Computed values

Pb3STe2 (space group I4/mmm), (100) surface, 11.1 Å film / PW91 (remark: doubtful: it includes the strain energy of another functional's geometry) / surface energy γ: 0.22 J/m²
orthorhombic Pd$_3$B (space group Pnma), (001) face, 12.1 Å film / PET-MAD-S 1.6 (machine-learned potential) / surface energy γ: 1.48 J/m²
zinc-blende AlAs, (110) face, 16.1 Å film / WC (remark: doubtful: it includes the strain energy of another functional's geometry) / surface energy γ: 0.81 J/m²
Ti4NbN5 (space group Immm), (001) surface, 15.0 Å film / PET-OMAD-S (machine-learned potential) / surface energy γ: 2.90 J/m²
L10 TiGa (space group P4/mmm), (101) surface, 9.1 Å film / SCAN (remark: doubtful: it includes the strain energy of another functional's geometry) / surface energy γ: 1.79 J/m²
orthorhombic ZrPtGe$_2$ (space group Pmn2$_1$), (010) face, 18.6 Å film / DFT (PBE) (remark: doubtful: it includes the strain energy of another functional's geometry) / surface energy γ: 1.08 J/m²
trigonal Te, (10$\bar{1}$1) face, 5.3 Å film / PBE+D3(BJ) (remark: doubtful: it includes the strain energy of another functional's geometry) / surface energy γ: 0.83 J/m²
InGaS2Te (space group Imm2), (010) surface, 15.0 Å film / DFT (r2SCAN) / surface energy γ: 0.45 J/m²
YMnSi (space group P4/nmm), (100) surface, 9.7 Å film / SevenNet-l3i5 (machine-learned potential) / surface energy γ: 1.64 J/m²
orthorhombic Ga$_2$InP$_2$As (space group Imm2), (010) face, 12.0 Å film / DFT (r2SCAN) / surface energy γ: 0.86 J/m²
tetragonal HfZr$_2$N$_3$ (space group I4/mmm), (001) face, 13.7 Å film / MACE-MPA-0 (machine-learned potential) / surface energy γ: 1.38 J/m²
tetragonal TaVRu$_2$ (space group P4/mmm), (110) face, 4.1 Å film / DFT-LDA (remark: doubtful: it includes the strain energy of another functional's geometry) / surface energy γ: 3.02 J/m²
tetragonal Ca$_2$Bi (space group I4/mmm), (001) face, 8.5 Å film / PW91 (remark: doubtful: it includes the strain energy of another functional's geometry) / surface energy γ: 0.42 J/m²
L10 MnGa, (110) face, 3.8 Å film / DFT (PBE) / surface energy γ: 1.37 J/m²
B20 MnGe, (001) face, 6.9 Å film / DFT-LDA / surface energy γ: 1.91 J/m²
trigonal CoNi$_2$Si$_6$ (space group P$\bar{3}$m1), (11$\bar{2}$0) face, 3.8 Å film / PET-OMat-S (machine-learned potential) / surface energy γ: 1.37 J/m²
monoclinic Bi$_3$SbS$_2$Te$_4$ (space group Cm), (010) face, 6.3 Å film / DFT-LDA / surface energy γ: 0.52 J/m²
rhombohedral GaAlO$_3$ (space group R3m), (11$\bar{2}$0) face, 7.7 Å film / TPSS (remark: doubtful: it includes the strain energy of another functional's geometry) / surface energy γ: 1.44 J/m²
L12-ordered Fe$_3$Pt, (111) face, 4.3 Å film / PET-OMat-S (machine-learned potential) / surface energy γ: 1.93 J/m²
tetragonal TiAg (space group P4/nmm), (100) face, 7.1 Å film / optB86b-vdW (remark: doubtful: it includes the strain energy of another functional's geometry) / surface energy γ: 1.88 J/m²
orthorhombic HfWO$_4$ (space group Pmmm), (010) face, 3.4 Å film / WC / surface energy γ: 1.38 J/m²
orthorhombic GeSiO$_4$ (space group C222$_1$), (110) face, 5.1 Å film / DFT (PBE) / surface energy γ: 0.54 J/m²
monoclinic Ni$_2$GeSi (space group P2$_1$/m), (001) face, 17.0 Å film / SevenNet-0 (machine-learned potential) / surface energy γ: 1.00 J/m²
rhombohedral CuCrSe$_2$ (space group R3m), (11$\bar{2}$0) face, 5.5 Å film / DFT (PBEsol) / surface energy γ: 0.60 J/m²
trigonal PbAl$_2$HfO$_6$ (space group P$\bar{3}$m1), (11$\bar{2}$0) face, 3.5 Å film / CHGNet 0.3.0 (machine-learned potential) / surface energy γ: 0.26 J/m²
orthorhombic InGaN$_2$ (space group Pmc2$_1$), (010) face, 17.7 Å film / DFT (PBE) / surface energy γ: 1.37 J/m²
VMoN2 (space group P-6m2), (11-20) surface, 5.6 Å film / optB88-vdW (remark: doubtful: it includes the strain energy of another functional's geometry) / surface energy γ: 2.74 J/m²
FePd (space group R-3m), (10-10) surface, 4.6 Å film / DFT (PBEsol) / surface energy γ: 1.95 J/m²
MnP-type PdGe, (001) face, 6.3 Å film / PET-OMAD-S (machine-learned potential) / surface energy γ: 1.27 J/m²
B3 ZnO, (110) face, 9.8 Å film / PBE+D4 (remark: doubtful: it includes the strain energy of another functional's geometry) / surface energy γ: 1.14 J/m²
orthorhombic VW$_2$CN$_2$ (space group Amm2), (010) face, 4.3 Å film / DFT (PBEsol) / surface energy γ: 3.20 J/m²
orthorhombic TiPdSi$_2$ (space group Pmn2$_1$), (100) face, 3.9 Å film / DFT (PBEsol) / surface energy γ: 1.47 J/m²